Calculated properties

HISS gives SrCaLa4In2N2 (I4/mmm) (remark: doubtful: the cell and its end members may not have kept one structure) a mixing energy relative to SrLa2InN and CaLa2InN in the P4/mmm structure of 1.943 meV per atom.